DFT results

Formula	System	Functional	Remark	Harmonic wavenumber (intensity-weighted mean) [cm-1]
SiO$_{2}$ (amorphous, surface OH: 4.1 nm⁻²)	band of the bend of OH bonded to Si (mixed with the Si-O stretch of OH bonded to Si; motion of the slab's own bonds; the lower in wavenumber of 2 such; 5 modes per cell) at the reacting site before the step O-H* + HfCl4 → O-HfCl3* + HCl, computational cell 1.5 nm² in area	PBEsol	such values missed their lab check in r2SCAN+rVV10; one small patch, and a learned potential made the glass	869